DFT results

crystal & theory & remark & thermodynamic threshold energy at 0 K [eV] \\
\hline
dipolar dissociation (DD) channel e⁻ + IrCl2Br → Cl⁻ + [IrClBr]⁺ + e⁻ (gas phase) & B2GP-PLYP-D3(BJ)//ωB97X-D3(BJ) & not checked against measurements; a ground state's spin is unsure & 8.76 \\
the gas-phase dissociative ionization e⁻ + AlHBr → AlBr⁺ + H + 2 e⁻ & ωB97M-V//ωB97X-D3(BJ) & not checked against measurements & 10.45 \\
gas-phase ion-pair formation e⁻ + GeH2(OMe)2 → GeH2(OMe)⁻ + OCH3⁺ (rearranged) + e⁻ & ωB97M-V//ωB97X-D3(BJ) & not checked against measurements & 9.13 \\
the gas-phase dissociative ionization e⁻ + GaF3(CO) → GaF3⁺ + CO + 2 e⁻ & r2SCAN-D4//ωB97X-D3(BJ) & not checked against measurements & 14.03 \\